- In monomer on Mo(100): GGA-PBEsol d_min(adatom–Mo) at the saddle point of the lowest-energy hopping path 2.75 Å, adatom z coordinate at the saddle point of the easiest hop, with the clean surface's topmost atom at z = 0 2.08 Å, q_Bader at the saddle point of the easiest hop 0.01 e, abs(μ_spin) on the adatom (Hirshfeld, easiest-hop saddle) 0.00 μ_B